{"formula": "tetragonal STl", "sg": "I4/mcm", "xc": "r2SCAN", "r2SCAN electronic dielectric constant": 8.54}
{"formula": "Cs2Li2CuGaSe4", "sg": "C222", "xc": "r2SCAN", "r2SCAN electronic dielectric constant": 4.70}
{"formula": "GeO4Th", "sg": "I4_1/amd", "xc": "r2SCAN", "r2SCAN electronic dielectric constant": 3.73}
{"formula": "RaHfN2", "sg": "Pbca", "xc": "r2SCAN", "r2SCAN electronic dielectric constant": 5.90}
{"formula": "Cu3PS2Se2", "sg": "C2", "xc": "r2SCAN", "r2SCAN electronic dielectric constant": 11.03}
{"formula": "HfN8Si5", "sg": "C2/m", "xc": "r2SCAN", "r2SCAN electronic dielectric constant": 4.54}
{"formula": "ordered BeGe0.5Si0.5N2", "sg": "I-4", "xc": "r2SCAN", "r2SCAN electronic dielectric constant": 4.59}
{"formula": "Al3Ga5GeO14", "sg": "Cm", "xc": "r2SCAN", "r2SCAN electronic dielectric constant": 3.41}
{"formula": "C41Si39", "sg": "C2", "xc": "r2SCAN", "r2SCAN electronic dielectric constant": 6.57}
{"formula": "Li3AlP2", "sg": "Cmce", "xc": "r2SCAN", "r2SCAN electronic dielectric constant": 6.29}
{"formula": "HgLi2O4Si", "sg": "Pmn2_1", "xc": "r2SCAN", "r2SCAN electronic dielectric constant": 3.60}
{"formula": "strontium calcium silicide SrCaSi", "sg": "Pnma", "xc": "r2SCAN", "r2SCAN electronic dielectric constant": 12.15}